Calculated properties

At the r2SCAN level, an O atom (bonded to 2 Ga and 1 Zn at 1.86 to 1.97 Å) in amorphous InGaZnO4 (cooled at 270 K/ps) (defect-free, quenched sample 4) (remark: such values missed their lab check; a learned potential made the glass) shows a ¹⁷O quadrupolar coupling constant C_Q of 4.63 MHz and an EFG asymmetry parameter η of 0.19.